When LiBiUS4 in #74 is calculated with r2SCAN+rVV10, the number of 6s electrons per bismuth atom in filled states is 2.0, the bismuth 6s band centre (filled states only, valence band top at zero) is -10.46 eV, the number of 6p electrons per bismuth atom in filled states is 2.1, the number of 6d electrons per uranium atom in filled states is 2.3, the number of 5f electrons per uranium atom in filled states is 2.9 and the uranium 5f band centre (filled states only, valence band top at zero) is -0.95 eV.